First-principles data

ωB97M-V with measured sublimation enthalpies gives Ru(CH<sub>2</sub>CHCHCH<sub>2</sub>)(CO)<sub>3</sub>(g) + 4 NH<sub>3</sub>(g) → Ru(s) + 4 HCN(g) + 3 CO(g) + 7 H<sub>2</sub>(g) (remark: this method missed its lab check) a reaction enthalpy at 298 K of 8.05 eV.
CCSD(T) with measured sublimation enthalpies predicts that the reaction Mo(C6H6)2(g) + 6 HCHO(g) → Mo(s) + 6 C2H2(g) + 6 CO(g) + 6 H2(g) has a reaction enthalpy at 298 K of 10.76 eV.